DFT results

When defect chalcopyrite ZnIn2Se4 is calculated with TASK, the calculated smallest direct gap is 2.282 eV. When ZnIn2Se4 (I-4) is measured, the smallest direct gap is 1.82 eV (thiogallate, 300 K, optical).
When HgAg2SiTe4 (I-42m) is calculated with PET-OMat-S+D3(BJ) (machine-learned potential), the shear modulus (Hill average) is 12.66 GPa, the Young's modulus (Hill average) is 34.74 GPa, the elastic constant C11 is 56.40 GPa, the elastic constant C12 is 40.18 GPa, the elastic constant C13 is 39.34 GPa and the elastic constant C33 is 55.42 GPa.
We ran r2SCAN+D4+SOC on Sr2Ca2SbBiO (I4mm) and found that its volume is 28 Å³ per atom.
We ran MACE-MPA-0 (machine-learned potential) on ZrVW (P4/nmm) and found that its shear modulus (Hill average) is 28.62 GPa, its Young's modulus (Hill average) is 80.61 GPa, its elastic constant C11 is 247.7 GPa, its elastic constant C12 is 101.0 GPa, its elastic constant C13 is 118.6 GPa and its elastic constant C33 is 164.8 GPa.